Simulation summary

Formula & Symmetry & Case & Functional & Remark & Interaction energy of the pair (negative for attraction) [eV] \\
\hline
Sr4Mg2In6Al7Cd & C2 & close pair & DFT-r2SCAN & doubtful & 0.127 \\
Y₄Ru₆SiGe₉ & No. 1 & intermediate defect pair & AM05 & doubtful: it includes the strain energy of another functional's geometry & 0.013 \\
Zr₄Ni₇PdSb₄ & No. 187 & two dopants in close proximity & HSE12s & doubtful: it includes the strain energy of another functional's geometry & -0.006 \\
Rh9BiP5 & P1 & middle pair & DFT-HSE06 & doubtful: it includes the strain energy of another functional's geometry & 0.577 \\
Pb₆SbSnS₈ & No. 1 & intermediate defect pair & DFT-PBEsol & doubtful & -0.013 \\
Sc₃Ir₆Al₂Ga₁₉ & No. 1 & intermediate defect pair & DFT-HSE06 & doubtful: it includes the strain energy of another functional's geometry & -0.260 \\
Ru₂Co₂Cu₄Al₇Cd & No. 44 & intermediate defect pair & DFT-PBEsol & doubtful: the reference from which the result counts may be unsound & -0.964 \\
Ca₂La₂Ag₈Si₇Ge & No. 8 & intermediate defect pair & PET-OMAD-S (machine-learned potential) & - & 0.046 \\